{"formula": "reaction Al(C2H5)3(g) + 1/3 [CuI]3(g) → Cu(s) + Al(C2H5)2I(g) + 1/2 C2H4(g) + 1/2 C2H6(g)", "xc": "r2SCAN+rVV10//rev-vdW-DF2", "remark": "this method missed its lab check, putting depositions too far uphill", "Gibbs free energy change at 200 °C for gaseous reactants and products each at 1 bar [eV]": -1.41, "Gibbs free energy change at 300 °C for gaseous reactants and products each at 1 bar [eV]": -1.48, "Gibbs free energy change at 400 °C for gaseous reactants and products each at 1 bar [eV]": -1.54}
{"formula": "the reaction 1/2 [RhCl(CO)2]2(g) + 2 AlI3(g) → RhAl(s) + AlClI2(g) + 2 CO(g) + 2 I2(g)", "xc": "RPBE//rev-vdW-DF2", "remark": "this method missed its lab check, putting depositions too far uphill", "Gibbs free energy change at 300 °C for gaseous reactants and products each at 1 bar [eV]": 0.36, "Gibbs free energy change at 400 °C for gaseous reactants and products each at 1 bar [eV]": 0.05}
{"formula": "the reaction 1/2 [RhCl(CO)2]2(g) + 1/2 H2(g) → Rh(s) + 2 CO(g) + HCl(g)", "xc": "rev-vdW-DF2", "remark": "this method missed its lab check, putting depositions too far uphill", "Gibbs free energy change at 200 °C for gaseous reactants and products each at 1 bar [eV]": 0.20, "Gibbs free energy change at 300 °C for gaseous reactants and products each at 1 bar [eV]": -0.08, "Gibbs free energy change at 400 °C for gaseous reactants and products each at 1 bar [eV]": -0.36}